compound & symmetry & case & theory & remark & result \\
\hline
NbS4W & P-6m2 & neutral S vacancy (next to 3 W), periodic cell with 24 atoms & GFN1-xTB (tight binding) & - & D(E) averaged from about 0.4 eV below to about 0.4 eV above E_F 0.541 states/eV per atom \\
Co4NbTi & F-43m & - & optB88-vdW & - & D(E) averaged from about 0.4 eV below to about 0.4 eV above E_F 1.468 states/eV per atom \\
ReS4Sn & P-6m2 & S-site Sb (next to 3 Re), 1 in every 16 substituted & DFT (LDA) & - & D(E) averaged from about 0.4 eV below to about 0.4 eV above E_F 0.355 states/eV per atom \\
CNb2P MAX phase & - & neutral P antisite on the C site, periodic cell with 32 atoms & DFT-r2SCAN & - & D(E) averaged from about 0.4 eV below to about 0.4 eV above E_F 0.349 states/eV per atom \\
Hg3Sn & C2/m & - & DFT-PBEsol & - & D(E) averaged from about 0.4 eV below to about 0.4 eV above E_F 0.402 states/eV per atom \\
CoAl3 & Pm-3m & Ga substituting for Al, 1 in 24 & DFT-PBE & - & D(E) averaged from about 0.4 eV below to about 0.4 eV above E_F 0.406 states/eV per atom \\
C3GeSi8 & P3m1 & neutral Ge antisite on the Si site (site 5 of 8), periodic cell with 36 atoms & PBE+D3 & - & D(E) averaged from about 0.4 eV below to about 0.4 eV above E_F 0.206 states/eV per atom \\
IrMo6Ni & Pm-3 & - & DFT-r2SCAN & - & D(E) averaged from about 0.4 eV below to about 0.4 eV above E_F 1.091 states/eV per atom \\
HfN3TiZr & P3m1 & N-site P (next to 3 Ti and 3 Zr), 1 in every 12 substituted & DFT-PBEsol & - & D(E) averaged from about 0.4 eV below to about 0.4 eV above E_F 0.345 states/eV per atom \\
delta3-molybdenum mononitride & - & N-site C (site 2 of 2), 1 in every 16 substituted & DFT-PBEsol & - & D(E) averaged from about 0.4 eV below to about 0.4 eV above E_F 0.427 states/eV per atom \\
Al2GeNa2Si & P4mm & Na-site Ti (next to 4 Al, 4 Ge, 4 Na and 1 Si), 1 in every 8 substituted & DFT-PBE & - & D(E) averaged from about 0.4 eV below to about 0.4 eV above E_F 0.283 states/eV per atom; DOS spin polarization near E_F 18.92 %; net spin magnetisation per cell 1.907 μ_B; largest on-site spin moment 0.913 μ_B \\
BiCu3Sn2 & P-3m1 & Sn-site As (site 1 of 2), 25% As-doped & DFT-PBE & - & D(E) averaged from about 0.4 eV below to about 0.4 eV above E_F 0.397 states/eV per atom \\
Co9MoTa2 & R-3m & - & DFT-PBEsol & - & D(E) averaged from about 0.4 eV below to about 0.4 eV above E_F 0.981 states/eV per atom \\
RuRh & R-3m & neutral Rh vacancy, 32-atom cell & DFT-PBE & - & D(E) averaged from about 0.4 eV below to about 0.4 eV above E_F 1.220 states/eV per atom \\
Pt2S2SeTe & Pm & Sb substituting for Te, 1 in 8 & PBE+D3(BJ) & doubtful: the average over energy may be far from the value at the Fermi level itself, and can even change the other way & D(E) averaged from about 0.4 eV below to about 0.4 eV above E_F 0.241 states/eV per atom \\
GeHfSi3Ti2Zr & Pm & - & WC & - & D(E) averaged from about 0.4 eV below to about 0.4 eV above E_F 0.367 states/eV per atom; HfTi3Si3Ge–HfZr3Si3Ge mixing energy (Pm endmembers as reference) 14.32 meV/atom \\
CuFeMn6 & Pm-3 & - & DFT-PBE & doubtful & D(E) averaged from about 0.4 eV below to about 0.4 eV above E_F 1.476 states/eV per atom \\
Zr3Ag & Pm-3m & neutral Zr vacancy (site 2 of 2), 32-atom cell & DFT-r2SCAN & - & D(E) averaged from about 0.4 eV below to about 0.4 eV above E_F 1.256 states/eV per atom \\
ordered Hf0.2Zr0.8N & R-3m & Zr-site Sn (site 1 of 2), 25% Sn-doped & DFT (LDA) & - & D(E) averaged from about 0.4 eV below to about 0.4 eV above E_F 0.211 states/eV per atom \\
ordered Ta0.8Nb0.2C & R-3m & C-site B (site 2 of 3), 20% B-doped & rSCAN & - & D(E) averaged from about 0.4 eV below to about 0.4 eV above E_F 0.305 states/eV per atom \\
Ca2CuGe & Amm2 & Cu-site Cd, 16.7% Cd-doped & revPBE & - & D(E) averaged from about 0.4 eV below to about 0.4 eV above E_F 0.609 states/eV per atom \\
PtSSe3Sn & P3m1 & S-site Bi, 1 in every 4 substituted & r²SCAN+D3(BJ) & doubtful & D(E) averaged from about 0.4 eV below to about 0.4 eV above E_F 0.194 states/eV per atom \\
CGeSiSn & P3m1 & neutral Sn antisite on the Ge site, periodic cell with 36 atoms & DFT-PBE & - & D(E) averaged from about 0.4 eV below to about 0.4 eV above E_F 0.108 states/eV per atom \\
Ag4CuAl5 & P-6m2 & Cd substituting for Ag (site 1 of 2), 25% Cd & DFT-PBEsol & - & D(E) averaged from about 0.4 eV below to about 0.4 eV above E_F 0.295 states/eV per atom \\